{"formula": "rhombohedral IrTe6I3", "sg": "R-3c", "case": "for T = 300 K", "xc": "r²SCAN+rVV10", "phonon thermal conductivity (κ_ph) [W/(m·K)]": 1.0, "lattice thermal conductivity without isotope scattering [W/(m·K)]": 1.0, "lattice thermal conductivity κ_L for 100 nm grains [W/(m·K)]": 0.82, "lattice contribution to the thermal diffusivity [mm²/s]": 0.86, "constant-volume heat capacity [MJ/(m³ K)]": 1.17, "heat-capacity-weighted anharmonic phonon linewidth as a percentage of frequency": 1.7}
{"formula": "hexagonal barium strontium indium oxide (BaSr2In6O12)", "sg": "P-6", "case": "for T = 300 K", "xc": "r²SCAN", "phonon thermal conductivity (κ_ph) [W/(m·K)]": 4.8, "lattice thermal conductivity without isotope scattering [W/(m·K)]": 4.8, "lattice thermal conductivity κ_L for 100 nm grains [W/(m·K)]": 3.4, "lattice contribution to the thermal diffusivity [mm²/s]": 1.9, "constant-volume heat capacity [MJ/(m³ K)]": 2.52, "heat-capacity-weighted anharmonic phonon linewidth as a percentage of frequency": 2.5}